Calculated properties

[Ni(NH2OH)3(H2O)3]²⁺ dissolved in water, octahedral, triplet, ligand bound by 3 amine N, protonated at O on N ×3; ligand, in any protonation state: hydroxylamine; B3LYP-D4/C-PCM with no outer waters; d(O–H) of the most positively charged hydrogen: 0.971 Å; vibrational ZPE: 535.3 kJ mol⁻¹; CN(Ni): 6
aqueous species MoOF5(OH)³⁻, pentagonal bipyramidal, doublet; B3LYP-D4/C-PCM with no outer waters; d(O–H) of the most positively charged hydrogen: 0.971 Å; vibrational ZPE: 65.9 kJ mol⁻¹; CN(Mo): 7
aqueous [Co(H2PO4)2(H2O)4], octahedral, quartet, ligand bound by 2 phosphoryl O, protonated at phosphoryl O ×4; ligand, in any protonation state: phosphate; B3LYP-D4/C-PCM with no outer waters; d(O–H) of the most positively charged hydrogen: 0.973 Å; vibrational ZPE: 465.7 kJ mol⁻¹; CN(Co): 6
water-solvated [Ga(C3H2O4)(OH)(H2O)3] complex, octahedral, singlet, ligand bound by 2 carboxyl O; ligand, in any protonation state: malonate; B3LYP-D4/C-PCM with no outer waters; d(O–H) of the most positively charged hydrogen: 0.972 Å; vibrational ZPE: 373.8 kJ mol⁻¹; CN(Ga): 6
[Te(HPO4)(OH)5]- in aqueous media, octahedral, singlet, ligand bound by 1 phosphoryl O, protonated at phosphoryl O; ligand, in any protonation state: phosphate; B3LYP-D4/C-PCM with no outer waters; d(O–H) of the most positively charged hydrogen: 0.975 Å; vibrational ZPE: 251.5 kJ mol⁻¹; CN(Te): 6
aqueous [TeO2F(OH)3]²⁻, octahedral, singlet; B3LYP-D4/C-PCM with no outer waters; d(O–H) of the most positively charged hydrogen: 0.972 Å; vibrational ZPE: 122.1 kJ mol⁻¹; CN(Te): 6
[Al(HSO4)(H2O)5]²⁺ dissolved in water, octahedral, singlet, ligand bound by 1 sulfuryl O, protonated at sulfuryl O; ligand, in any protonation state: sulfate; B3LYP-D4/C-PCM with no outer waters; d(O–H) of the most positively charged hydrogen: 0.973 Å; vibrational ZPE: 414.8 kJ mol⁻¹; CN(Al): 6
[Al(H3SiO4)(H2O)5]²⁺ dissolved in water, octahedral, singlet, ligand bound by 1 O, protonated at O ×3; ligand, in any protonation state: silicate; B3LYP-D4/C-PCM with no outer waters; d(O–H) of the most positively charged hydrogen: 0.972 Å; vibrational ZPE: 462.2 kJ mol⁻¹; CN(Al): 6